Simulation summary

At the r2SCAN level, the recoil ejection of I from the surface of hydrogen-terminated silicon (111) surface (one H per topmost atom) after replacing 0.9 hydrogen atoms per square nanometer with iodine (outermost I atom with 1 I-Si bond to the surface, recoil along the outward surface normal, 1.15 nm² cell, 0 K) shows an I–Si internuclear separation for the bond holding it to the surface before the recoil is applied of 2.49 Å and a pre-recoil Bader charge QB of the I that receives the kick of -0.53 e.